Simulation summary

| Formula | Symmetry | System | Theory | Remark | Result |
|---|---|---|---|---|---|
| ordered Hf0.5Zr0.5O2 | Pc | Au_Hf, total magnetic moment 1 μB for q = -2 and 0 μB for q = -3 | HISS | it has rearranged away from the named sites | mass-weighted atomic displacement between the relaxed -2 and -3 charge states 12.15 amu^½ Å; largest atomic displacement between the -2 and -3 charge states 0.80 angstrom |
| HCHO* → CH2* + O* on Ru(0001) precovered with 1.3 hfac nm⁻² | - | 1.59 nm² cell, hfac: hexafluoroacetylacetonate | rev-vdW-DF2 | not checked against measurements | ΔE of reaction with adsorbates at infinite separation -1.24 eV |
| amorphous Ga-Zn-O with Ga:Zn = 1:1 | - | Zn atom (bonded to 4 O; 3.80 Å from the defect) at interstitial H (charge -1; as H on metal; nearest metals Zn at 1.6 Å, Zn at 1.8 Å, Ga at 3.1 Å, Ga at 3.2 Å and Zn at 3.3 Å) | r2SCAN | such values missed their lab check; a learned potential made the glass; usually not the lowest form at this charge | nuclear quadrupole coupling constant C_Q of ⁶⁷Zn 22.0 MHz; quadrupolar asymmetry parameter ηQ 0.27 |
| bare AlN(10-10) | - | ordered monolayer of the carboxylic acid C19H38O2 (R-COOH → RCOO* + H*, R = octadecyl, H* on a surface anion) | optB88-vdW on rev-vdW-DF2 geometries | this kind of calculation missed its lab check | surface density that minimises the energy per adsorbed molecule (2.59, 3.24 and 4.32 compared) 3.24 molecules/nm² |
| Si–N bond cleavage in Si(CH3)(NH2)2-NHSiH3 (SiCN cluster model) by two HF molecules in aqueous solution | - | 3 more waters included explicitly, 1 mol dm⁻³ etchant with its components already associated, proceeds associatively | ωB97M-V/SMD//B3LYP-D4 | this method missed its lab check | ΔE_elec of the reactant complex vs. separated reactants -77.3 kJ mol⁻¹; electronic energy of the Si–F bond-forming first transition state with respect to the separated reactants -67.7 kJ mol⁻¹; electronic energy of adduct IM1 with respect to the separated reactants -113.7 kJ mol⁻¹; electronic energy of TS2 (2 H transfers) relative to the separated reactants -110.8 kJ mol⁻¹; relative electronic energy of the second intermediate (adduct, separated reactants set to zero) -152.9 kJ mol⁻¹; Eel(TS3, Si–F forming) − Eel(separated reactants) -125.2 kJ mol⁻¹ |
| Si4O5N2 on (001) silicon | - | Si atom (bonded to 2 N at 1.80 to 1.88 Å and 2 Si at 2.40 to 2.51 Å; 1.6 Å from the defect's centre; 1.5 Å into the amorphous Si4O5N2 from the interface) at an N vacancy (charge 0; spin moment 1 μB; 1.6 Å into the amorphous Si4O5N2 from the interface) in a stack | PBEsol ΔSCF on HSE06 geometries | atoms' shifts narrowly missed their lab check; one small model of the interface; the mean of any spin-split line; the carrier is trapped on other atoms nearby; the frozen core made Si's shifts 12% too large in test molecules | defect-induced shift in the Si 2p binding energy of the same atom -0.24 eV |
| interstitial Mg in amorphous CaMgSi2O6 | - | defect charge 0, energetically preferred site of each cell, arithmetic mean over cells | r²SCAN+rVV10 on r²SCAN geometries | not checked against measurements; a learned potential made the glass | E_sol (ref. bulk Mg) -0.51 eV; incorporation energy relative to an isolated Mg atom -2.32 eV |
| clean GaN(10-10) | - | surface N atom (bonded to 3 Ga, and to Si of the adsorbate; 0.2 Å above the adsorbate-free surface's top heavy atom) beside intact adsorbed Si2Cl6, θ = 1.01 nm⁻² | HSE06 ΔSCF on r²SCAN+rVV10 geometries | its lab check passed, but had no case like this; partly dissociated, with a bond stretched by over 18%; at best metastable, as a reacted form is lower | N 1s BE (vs. E_vac of the adsorbate-free surface, one-point calibration to experiment) 402.84 eV; N 1s BE shift from the substrate signal 1.05 eV |
| C-substituted GaAlAs2 (P-4m2, 3.12% of As atoms replaced, dopant density 6.8×10²⁰ cm⁻³) | - | ordered alloy, periodic dopants in charge state q = 0, undoped lattice parameters from r2SCAN, w/o SOC | TASK on r²SCAN geometries | not checked against measurements | v_doped/v_undoped (band velocity at the Fermi surface, supercell folding corrected) 0.97; unfolded spectral weight at the Fermi level 96 %; site-projected band weight on C (Fermi surface) 1.6 %; projection of the pristine host band onto the atom the dopant replaces, at the Fermi surface 2.5 % |
| amorphous Ga-Zn oxide (Ga:Zn = 2:1) | - | O atom (bonded to 2 Ga and 1 Zn; 3.02 Å from the defect) at an O vacancy holding one H (charge +1; as H on metal; the missing O was bonded to 3 Ga; nearest metals Ga at 1.7 Å, Ga at 2.1 Å, Ga at 3.0 Å, Ga at 3.0 Å and Zn at 3.1 Å) | r2SCAN | such values missed their lab check; a learned potential made the glass | ¹⁷O NMR quadrupolar coupling parameter C_Q 5.87 MHz; quadrupolar asymmetry parameter ηQ 0.37 |
| γ-InSe in space group R3m with P on 3.12% of its Se sites, N(P) = 5.3×10²⁰ cm⁻³ | - | bulk, neutral dopants in a periodic supercell, site with 3 In neighbors below the layer midplane (along z), pristine r2SCAN+rVV10 lattice constants, 3m site symmetry, SOC neglected | r²SCAN on r²SCAN+rVV10 geometries | not checked against measurements; another form is close in energy, and other methods may prefer it | shift of the lowest VBM sublevel (doped − undoped) -0.532 eV; SW of the lowest VBM sublevel 8 %; doping-induced shift of the second-lowest VBM-derived level 0.125 eV; spectral weight of the second-lowest sublevel of the split valence band edge 91 % |
| single Mo adatom at a type-A step edge (square microfacet) of Mg(0001) | - | - | PBEsol | the same calculation in r2SCAN+rVV10 missed its lab check on barriers; the adatom is metastable, as it's lower once it enters or rearranges the surface | hop barrier for an adatom attached at the step's foot, moving along the step 0.409 eV; step-descent barrier by hopping, from the upper step edge 0.615 eV; step-descent barrier by exchange, from the upper step edge 0.001 eV |